{"compound": "a-InGaZnO₄ model prepared by cooling at 270 K/ps", "system": "O atom (bonded to 2 In and 2 Ga; to 1 In and 2 Ga without the defect; 3.60 Å from the defect) at interstitial H (charge -1; as a hydroxyl; nearest metals Zn at 2.6 Å, In at 2.7 Å, In at 2.7 Å, In at 2.7 Å and In at 2.9 Å)", "method": "HSE06 on r²SCAN geometries", "remark": "such values missed their lab check; a learned potential made the glass; it may ionize in a larger cell; metals trap two of the electrons, and in HSE06 such forms are almost never as stable as charge +1", "oxygen-17 quadrupolar coupling C_Q [MHz]": 3.34}